- AuHgSn8 in C222, uniaxial strain ε = +0.8% along [100]: PET-MAD-S 1.6 (machine-learned potential) strain energy per atom 0.203 meV/atom, axial stress under uniaxial loading (tensile positive) 0.310 GPa
- Sc2Au2O3Se3 in C2, uniaxial strain ε = +0.5% along [100]: PBEsol strain energy per atom 0.186 meV/atom, axial stress under uniaxial loading (tensile positive) 0.668 GPa
- BaPbSn2O6 in P4/mmm, [100] axis strained by +1%, remaining dimensions unchanged: SevenNet-l3i5 (machine-learned potential) strain energy per atom 1.121 meV/atom, axial stress under uniaxial loading (tensile positive) 2.452 GPa
- Nb3V3Sn2 in R32, +0.8% biaxial strain in the (0001) plane: MACE-MPA-0 (machine-learned potential) strain energy per atom 1.520 meV/atom, avg. in-plane stress (+ = tension) 1.702 GPa
- MnCo in P4/mmm, biaxial ε_∥ = -3%, (110) plane: LDA (VWN) (remark: doubtful: it includes the strain energy of another functional's geometry) strain energy per atom 12.31 meV/atom
- Nb3WO8 in C2/m, [010] axis strained by +1.5%, remaining dimensions unchanged: SevenNet-0 (machine-learned potential) (remark: doubtful: it relaxed to a cell whose proportions differ from the given one's by over 8%) strain energy per atom 1.835 meV/atom, axial stress under uniaxial loading (tensile positive) 3.163 GPa
- MgZnO2 in P4/mmm, uniaxial strain ε = -2.4% along [110]: PET-OMAD-S+D3(BJ) (machine-learned potential) strain energy per atom 4.183 meV/atom, axial stress under uniaxial loading (tensile positive) -6.119 GPa
- Ge4SSeTe2 in Pm, -2.4% biaxial strain in the (001) plane, other dimensions held: optB88-vdW strain energy per atom 9.207 meV/atom, avg. in-plane stress (+ = tension) -2.339 GPa